Calculated properties

We ran r2SCAN meta-GGA on Ga2InTe3 (C2/m) (gap: HSE06, wavelength: 589, thickness: 500) and found that its theoretical Kane energy at the minimum direct band gap is 0.48 eV. We ran r2SCAN+rVV10 on GaHg2AgTe4 (I-42m) (gap: HSE06, wavelength: 589, thickness: 500) and found that its theoretical Kane energy at the minimum direct band gap is 3.32 eV.